First-principles data

| crystal | symmetry | theory | formation energy [eV/atom] |
|---|---|---|---|
| KAlTiO$_{4}$ | #82 | r2SCAN | -3.0 |
| Mg3GaSb3 | P2/m | r2SCAN | -0.4 |